1. SiO₂ on a 4H-SiC(11̄00) substrate, interstitial H (charge +1; 2.9 Å into the 4H-SiC from the interface; nearest its centre are H at 0.0 Å, C at 1.1 Å and Si at 1.7 Å) in a stack: PBEsol on HSE06 geometries (remark: atoms' shifts narrowly missed their lab check; one small model of the interface) defect-induced C 1s core-level binding energy shift (initial-state approximation, single atom at 2.7 Å from the defect centre, higher-valued of 2 groups there) 0.86 eV, initial-state Si 2p binding energy shift due to the defect, for a single atom 2.9 Å from the defect centre 0.55 eV, initial-state C 1s binding energy shift due to the defect, for a single atom 2.9 Å from the defect centre 0.46 eV, initial-state C 1s binding energy shift due to the defect, for a single atom 3.0 Å from the defect centre 0.47 eV, initial-state contribution to the defect-induced Si 2p binding-energy shift ΔEB of an individual atom 3.1 Å from the defect center (algebraically lower of 2 distinct shifts at that distance) 0.58 eV, defect-induced Si 2p core-level binding energy shift (initial-state approximation, single atom at 3.1 Å from the defect centre, higher-valued of 2 groups there) 0.64 eV